Calculated properties

TaFe (R-3m, rhombohedral)
functional: r2SCAN meta-GGA
calculated density: 13.51 g/cm³
energy relative to competing phases: 1 meV/atom
energy of cohesion: 6.40 eV per atom
DOS at the Fermi level: 0.77 per eV per atom